{"formula": "Sr2PoS", "sg": "P4/mmm, #123", "xc": "optB88-vdW", "energy of mixing from SrPo and SrS in the Fm-3m structure [meV/atom]": 150.4}